Computed values

Within r2SCAN, substitutional Zn on the Cu sublattice at the Al-terminated θ-CuAl₂(001)/TiN(001) coincidence interface (most favorable segregation site, 1 solute per 0.72 nm², supercell with 1:4 surface cells, rotation angle 0°, in-plane strains in TiN of 0.3% and 0.3%) (remark: an idealized interface, with no sites tried inside the TiN) is found to have a shortest Zn-Cu distance from the solute of 2.46 Å, a shortest Zn-Al distance from the solute of 2.51 Å, a shortest Zn-Ti distance from the solute of 3.35 Å and a Voronoi volume of the Zn solute of 13.8 Å³.